Calculated properties

1. KNpN2 (C2/m, no. 12), calculated at 600 K: DFT (r2SCAN) κ-weighted median phonon group velocity for transport along the most conductive direction 2.4 km s⁻¹, κ-weighted median phonon lifetime for transport along the most conductive direction 3.6 ps
2. TbNiC2 (Amm2, no. 38): DFT (r2SCAN) resistivity ρ at 300 K 66.0 micro-ohm cm
3. Mn3Al9Si (P6_3/mmc, no. 194), calculated at 600 K: DFT (r2SCAN) (remark: metallic, and in good metals electrons carry most of the heat; the lattice part leaves out scattering by electrons, so may be too high) lattice component of thermal conductivity (κ_l) 3.6 W m-1 K-1, isotopically pure lattice thermal conductivity 3.7 W m-1 K-1, lattice thermal conductivity of a polycrystal with 100 nm grains 3.1 W m-1 K-1, lattice thermal diffusivity 1.3 mm²/s, C_V/V 2.81 MJ/(m³ K), heat-capacity-weighted anharmonic linewidth (% of frequency) 1.7
4. VB3 (C2/m): DFT (r2SCAN) T_c assuming an effective Coulomb repulsion μ* of 0.10 0.00 K, T_c assuming an effective Coulomb repulsion μ* of 0.16 0.00 K
5. alpha-NaMnO2 (C2/m, no. 12), calculated at 300 K: r2SCAN+U cubic anharmonic force as a percentage of the harmonic force at classical thermal displacements 16, % of heat-carrying phonon scattering from 4ph processes 16, percentage contribution of tunneling to thermal conductivity 2
6. InTiF5 (Immm), holes: r2SCAN+U with spin–orbit coupling Seebeck coefficient at 300 K and a carrier concentration of 1e+18 cm⁻³ 570 μV K⁻¹, Seebeck coefficient at 300 K and a carrier concentration of 1e+19 cm⁻³ 374 μV K⁻¹, Seebeck coefficient at 300 K and a carrier concentration of 1e+20 cm⁻³ 189 μV K⁻¹, Seebeck coefficient at 300 K and a carrier concentration of 1e+21 cm⁻³ 61 μV K⁻¹
7. BeSnN2 (Pna21): DFT (r2SCAN) average volume per atom 10.9 Å^3/atom
8. ZnTe (F-43m, no. 216): r2SCAN and r2SCAN+rVV10 (remark: signs depend on the cell's orientation) EO coefficient r41 -3.59 pm/V